{"formula": "low-density a-InGaZnO4 model with ρ = 5.53 g·cm⁻³", "case": "Ga atom (bonded to 4 O; 2.37 Å from the defect) at interstitial H (charge +1; as a hydroxyl; nearest metals Ga at 2.4 Å, Ga at 2.6 Å, Zn at 2.6 Å, Zn at 2.9 Å and Ga at 3.0 Å)", "xc": "HSE06 on r2SCAN geometries", "remark": "such values missed their lab check; a learned potential made the glass", "⁷¹Ga quadrupole coupling constant (C_Q) [MHz]": -19.4}
{"formula": "SiO2(101) (α-cristobalite, single SiOH: 4.9 nm⁻²)", "case": "C atom (in a molecule with no bond to the surface; bonded to 2 H and 2 C; one of 2 alike) of intact adsorbed BuSH, coverage 0.61 per nm²", "xc": "r2SCAN on r2SCAN+rVV10 geometries", "ground-state partial charge on C from Bader analysis [e]": 0.01, "net Bader charge of the core-ionized carbon atom, core-hole charge included [e]": -1.08, "ΔN_Bader of the adsorbate (core-hole state minus ground state, overestimates charge transfer)": 0.05, "peak-to-peak variation of the initial-state carbon 1s shift among like atoms [eV]": 0.19}